crystal, symmetry, case, method, remark, result
monoclinic HfO₂, "P2₁/c, no. 14", "(Ba_Hf–Ti_Hf) defect complex, charge -3, spin 1/2, about C1 symmetry, nucleus: O with 3 Hf at 2.00 to 2.18 Å, 2.96 Å from the atom with the most spin", r2SCAN on HSE06 geometries, -, ¹⁷O NQCC 3.00 MHz; spin-up minus spin-down electron count in the atom's Voronoi cell 0.008 electrons
ZnF₂(110) facet, -, "reaction Zn(CH3COO)* + F* → Zn vacancy + ZnF(CH3COO)(g) at a top Zn atom (originally bonded to 5 F), 1.65 nm² cell", rev-vdW-DF2//r2SCAN+rVV10, not checked against measurements, energy to desorb the etch product 3.57 eV
"thermal ALD of Ru on Ru(10-11) from Ru(dmpd)2, then N2H4", -, "doses: 10 Pa for 2 s then 100 Pa for 10 s, with 5 s purges, dmpd: 2,4-dimethylpentadienyl", a mean-field microkinetic model on rev-vdW-DF2 (worse than guessing on published processes), "this model missed its lab check; the model has no sink for the precursor's carbon, so any that stays limits growth; no growth of Ru, with solid C favoured; that may be false, as this functional puts deposition too far uphill", net growth per cycle of ruthenium at a deposition temperature of 100 °C 0.00 atoms/nm²; net growth per cycle of ruthenium at a deposition temperature of 200 °C 0.00 atoms/nm²
isolated Ir atom adsorbed at the B-type ledge of Au(111) (triangular microfacet geometry), -, -, PBEsol, "the same calculation in r2SCAN+rVV10 missed its lab check on metal adatoms; the adatom is metastable, as it's lower once it enters or rearranges the surface; functionals disagree on its spin", energy change on adsorbing a free atom at the step's foot (negative if bound) -5.466 eV
"arsenic dangling bond with two Ga neighbours and one Al neighbour plus an added H atom, near an Al₂O₃/GaAs(001) (As-terminated) interface", -, "1.0 Å into the GaAs from interface 2, the lower As-terminated (001) face of GaAs against Al2O3", HSE06, one site in one model; one charge is only metastable; a lower structure may be missing; a nearby site is lower; a lower state of another sort isn't counted; this method missed its lab check, defect transition level (+1/0) above EV of GaAs -0.35 eV
inward migration of atomic boron at the (110) surface of rhodium, -, "1.6 B atoms/nm², from its most stable site up to 2.15 Å deep to that 2.15 to 4.3 Å deep", r2SCAN+rVV10 on rescaled rev-vdW-DF2 geometries, not checked against measurements; a host atom moved far off its site, "effective barrier for the overall process, ZPE not included 2.19 eV"
bulk GaP (F-43m) in which 3.12% of the phosphorus sites are occupied by carbon (impurity density 7.7×10²⁰ cm⁻³), -, "periodic array of neutral dopants, at the undoped r2SCAN lattice, no spin-orbit coupling", LAK on r2SCAN geometries, not checked against measurements, height of the valence-band maximum (VBM) above the Fermi energy 0.200 eV; depth of the Fermi level below the CBM 2.446 eV
alpha-Al2O3, R-3c, "Se on O's site, charge +4, Se relaxed off the site, like an interstitial beside a vacancy, no free-carrier scattering, 1e20 defects/cm³, averaged over directions", HSE06 (partly with r2SCAN force constants) + T-matrix and Boltzmann transport, the same calculation in r2SCAN missed its lab check on dopants that give free carriers; the defect's scattering is probably a little low, lattice thermal conductivity κL at room temperature for a boundary mean free path of 20 nm 8.65 W/mK; lattice thermal conductivity κL at room temperature for a boundary mean free path of 100 nm 12.4 W/mK; lattice thermal conductivity κL at room temperature for a boundary mean free path of 1000 nm 17.7 W/mK
*SiF₂N(CH₃)₂ → *SiFN(CH₃)₂ + *F on the Si/Ti-terminated Ti₅Si₃(0001) facet, -, -, r2SCAN+rVV10//rev-vdW-DF2, "not checked against measurements; run without spin, with rev-vdW-DF2's change with spin added; the program warned about an electronic state", "reaction energy E_rxn, non-interacting separate adsorbates -0.91 eV"
gaseous Zr(OMe)3(OSiMe3)⁻, -, "doublet, anion of: trimethoxo(trimethylsiloxo)zirconium", ωB97X-D3(BJ), the ion is at best metastable, zero-point energy 6.466 eV
amorphous Ga-Zn oxide (Ga:Zn = 1:5), -, "O atom (bonded to 4 Zn; 3.13 Å from the defect) at an O vacancy holding two H (charge 0; as two H on metals; the missing O was bonded to 1 Ga and 3 Zn; nearest metals Ga at 1.6 Å, Zn at 2.1 Å, Zn at 2.2 Å, Zn at 3.0 Å and Zn at 3.5 Å)", r2SCAN, not checked against measurements; a learned potential made the glass; includes a lasting rearrangement of the glass; with the core hole its sign may differ, initial-state chemical shift of the O 1s binding energy from its mean in the defect-free film 0.42 eV; initial-state ΔBE(O 1s) vs. the same atom without the defect 0.06 eV
a bilayer of HfSSe (Se-Hf-S from the bottom) on GaSe in AbbA BcA stacking, -, "sites lettered from the bottom, anions in capitals, strained to a common lattice", optB86b-vdW, not checked against measurements, potential step (top vacuum minus bottom vacuum) -33.4 mV; interlayer shear mode (SM) frequency for rigid layers 14.2 cm⁻¹; interlayer breathing mode frequency in the rigid-layer approximation 27.6 cm⁻¹
AlN, -, "Re_Al, net spin 4 μB at charge 0 and 5 μB at charge -1, in a metastable form at charge 0", r2SCAN, this method missed its lab check, acceptor ionization energy (-/0) 3.48 eV; (-/0) CTL below the CBM 1.42 eV
HCHO* → HCO* + H* on Mo(110) precovered with 2.9 (CH₃)₃CN/nm², -, 1.75 nm² cell, harmonic transition-state theory on rev-vdW-DF2, this method missed its lab check on clean surfaces' barriers, "log10(k1/s⁻¹), forward step, T = 200 °C 10.5; log10(k1/s⁻¹), forward step, T = 300 °C 11.0; log10(k1/s⁻¹), forward step, T = 400 °C 11.4; common logarithm of the rate constant of the back reaction in s⁻¹ per site, at 300 °C and unit coverages 6.4"
monolayer of SnS-type Pb₂STe whose upper sublayer holds Pb and S and whose lower sublayer holds Pb and Te, -, relaxed from a polar start, LDA, not checked against measurements, effective charge per metal atom averaged over the polar displacement 4.4 e
2H-MoS2, P63/mmc, "C on S's site next to W on Mo's site, 2H polytype, at the measured lattice, charge 0, Cs symmetry, local vibrational mode: the 2nd highest of 3", r2SCAN, -, Δω_harm (¹²C→¹³C at defect C) -22.5 cm⁻¹
oxidative attack of H₂O₂ on the Si–Ge bond of the SiH₂(GeH₃)–GeH₃ cluster model of SiGe in water, -, "2 further explicit waters, etchant at 1 mol/L, multistep oxidation", ωB97M-V/C-PCM//B3LYP-D4, this method missed its lab check; ωB97M-V's barriers for Ge and SiGe are far above those from measured etch rates, ΔG‡ at 25 °C (maximum rise in G from the reactants or any prior minimum) 135.3 kJ mol⁻¹; log10 of the per-bond transition state theory rate in s⁻¹ at 25 °C in 1 M etchant -10.9
amorphous Y2O3, -, one Ar atom, r2SCAN on r2SCAN+rVV10 geometries, "not checked against measurements; a learned potential made the glass; in some cells a lower path may be missing, or the gas only turns or shifts at the saddle, or the barrier is only a lower bound for its path, or one of the path's saddles is unconfirmed, so the barrier may be too low, or what the saddle joins is unconfirmed, or the top is approximate, as no saddle converged", "median permeation barrier over 5 cells (highest point on the lowest-barrier path through the glass, relative to the free gas) 4.15 eV; activation energy for diffusion, from the most stable site to the top of the easiest path through the glass (median of 5 cells) 2.82 eV"
ordered Ga₀.₈₇₅Al₀.₁₂₅As, "F4̄3m, no. 216", "Ni_Al, an ordered alloy", r2SCAN with HSE06 band edges, this method missed its lab check on levels, no-phonon line energy for electron trapping by the defect in charge state 0 0.98 eV
amorphous SiO₂ surface with 4.1 OH groups per nm², -, "band of the C-C stretch of CH3 bonded to C (mixed with the N-C stretch of CH2 bonded to C and N; the lower in wavenumber of 2 such; one mode per cell) at the reacting site before the step (O)2Hf(NEtMe)2* + H2O → (O)2Hf(NEtMe)(OH)* + HNEtMe (earlier: Hf(NEtMe)4 binds at O-H and loses NEtMe as HNEtMe, then the grafted group loses NEtMe as HNEtMe to another O-H), 1.5 nm² cell", PBEsol, "such values missed their lab check in r2SCAN+rVV10; one small patch, and a learned potential made the glass", wave number (harmonic) 877 cm⁻¹
Hf(NEtMe)4 adsorbed on bare wurtzite ZnO(10-10), -, "coverage 0.54 per nm², intact", RPBE-D3//r2SCAN+rVV10, not checked against measurements, "electronic adsorption energy ΔE_ads, exothermic negative -3.77 eV"
"boron-doped diamond (Fd-3m, 3.12% of C sites substituted, 5.5×10²¹ cm⁻³)", -, "periodic array of neutral dopants, at the undoped r2SCAN lattice, no spin-orbit coupling", TASK on r2SCAN geometries, not checked against measurements, "Fermi velocity relative to that of the undoped band, corrected for supercell zone folding 0.97; Bloch character of the unfolded band at the Fermi energy 86 %; B-projected weight of the band at EF 7.7 %; fraction of the band on the replaced host atom prior to doping, at the Fermi surface 3.1 %"
VSi₂, "P6₂22, no. 180", "suspended 0.95 nm diameter [0001]-oriented nanowire, 36 atoms per repeat, as V12Si24, 300 K, current along the wire", RPBE on rescaled r2SCAN geometries, not checked against measurements, ballistic conductance 1.63 G₀; Sharvin conductance per unit area 0.173 ×10¹⁵ S/m²; ratio of ballistic conductance per cross-sectional area to that of the bulk 0.418; σ/σ_bulk (same constant τ) 0.163; relative contribution of the majority spin channel to the total ballistic conductance 56 %
monoclinic ZrO₂, "P2₁/c, no. 14", "(Si_Zr–Ta_Zr) defect complex, charge 0, spin 1/2, about C1 symmetry, nucleus: Si with 3 O at 1.66 to 1.69 Å, part of the defect and with the most spin", DD-PBE0 on HSE06 geometries, this charge is never the stable one; the isotropic part lacks core polarization, A_iso(²⁹Si) -1609 MHz; silicon-29 dipolar hyperfine coupling constant (A∥ − A_iso)/2 -59.6 MHz
rutile SnO₂, "P4₂/mnm, no. 136", "Pd_Sn, in its lowest form at each charge", HSE06, the supercell may bias an open shell's anisotropy; a doubtful electronic state; not checked against measurements, "variation in defect formation energy with Fermi level at the top of the valence band, charge state -1, isotropic volume change of -1.5% -2 meV; variation in defect formation energy with Fermi level at the top of the valence band, charge state -1, isotropic volume change of +1.5% -4 meV; change in defect formation energy at -2% biaxial strain in the (001) plane for charge state -1, with the Fermi level at the VBM -85 meV; change in defect formation energy at +2% biaxial strain in the (001) plane for charge state -1, with the Fermi level at the VBM -124 meV; change in defect formation energy at -1% strain under uniaxial stress along [100], charge state -1, Fermi level at the VBM -4 meV; change in defect formation energy at +1% strain under uniaxial stress along [100], charge state -1, Fermi level at the VBM 6 meV"
a-In–Ga–Zn–O with cation ratio In:Ga:Zn = 2:1:3, -, "Zn atom (bonded to 4 O at 1.95 to 2.07 Å), defect-free, quenched sample 3", HSE06 on r2SCAN geometries, such values missed their lab check; a learned potential made the glass, ⁶⁷Zn C_Q 24.7 MHz
amorphous In-Zn mixed oxide with a molar In-to-Zn ratio of 5:1, -, "O atom (bonded to 4 In; 3.06 Å from the defect) at an O vacancy (charge +2; the missing O was bonded to 3 In; nearest metals In at 2.3 Å, In at 2.4 Å, In at 2.4 Å, In at 3.2 Å and In at 3.5 Å)", r2SCAN, such values missed their lab check; a learned potential made the glass, C_Q (e²qQ/h) of ¹⁷O -1.02 MHz; EFG asymmetry parameter η 0.85
"Si₃H₈* ⟶ SiH₃SiHSiH₃* + H* on a 8.9 nm⁻² Cl-precovered, Si-terminated IrSi(011) surface (b < a < c)", -, 1.57 nm² cell, rev-vdW-DF2, this method missed its lab check on clean surfaces' barriers, "ETS − EIS, with the adsorbed reactant as initial state 0.64 eV"
Ni₃Al, "Pm3̄m, no. 221", "migration of the P interstitial, on the way P takes a site of Ni and pushes that atom out, under 1 bar of P2, as if the solution stayed dilute and no compound formed", r2SCAN+rVV10 + harmonic transition-state theory on rescaled r2SCAN geometries and vibrations, "not checked against measurements; run without spin, though r2SCAN would give the crystal moments", log₁₀ of the permeability Φ (atoms m⁻¹ s⁻¹) at 800 °C 12.4
amorphous In-Ga oxide (In:Ga = 2:1), -, "Ga atom (bonded to 5 O; 3.85 Å from the defect) at an O vacancy holding one H (charge -1; as H on metal; the missing O was bonded to 2 In and 1 Ga; nearest metals Ga at 1.5 Å, In at 2.0 Å, In at 2.6 Å, In at 3.2 Å and Ga at 3.2 Å)", r2SCAN, "such values missed their lab check; a learned potential made the glass; it may ionize in a larger cell; metals trap two of the electrons, and in HSE06 such forms are almost never as stable as charge +1", ⁷¹Ga NMR quadrupolar coupling parameter C_Q 9.1 MHz; EFG asymmetry parameter η 0.69
Al₃Sc, "Pm3̄m, no. 221", "Ta replacing Al at the coherent twin interface with (111) twin plane, a mirror twin, relative to its site in the bulk", r2SCAN (VASP), not checked against measurements, relative energy of the site adjacent to 8 Al and 4 Sc atoms at a distance of 0.0 Å from the middle of the fault -0.009 eV; relative energy of the site adjacent to 8 Al and 4 Sc atoms at a distance of 2.3 Å from the middle of the fault -0.082 eV; relative energy of the site adjacent to 8 Al and 4 Sc atoms at a distance of 4.7 Å from the middle of the fault 0.019 eV
B occupying a lattice site of Si with additional H near the interface between a film of HfO₂ and its Si(001) substrate, -, "0.0 Å into the amorphous HfO2 from interface 1, the upper (001) face of Si against HfO2", r2SCAN, "one site in one model; the passivant doesn't stay bonded at the defect; binding against interstitial H probably comes from the glass's unlike sites, not an attraction; not checked against measurements", "Eb (relative to H_i at 7.9 Å depth in Si, EF = EV + Eg/2 of Si, positive if bound) 2.03 eV"